Q: What does r²SCAN give for orthorhombic ordered Hf0.5Ti0.5Pt in Amm2?
A: The Im ε_inter at ħω = 3 eV is 11 and the Im ε_inter at ħω = 5 eV is 11.

Task: estimate the r2SCAN+rVV10 result for monoclinic cesium aluminum telluride CsAlTe3 in P21/c.
Answer: volume per atom 39.3 Å³ per atom